Calculated properties

Formula & Symmetry & Theory & States at Fermi level with spin-orbit coupling [per eV per atom] \\
\hline
Hf3Zr3Sn2 & Pmmm & r2SCAN & 0.82 \\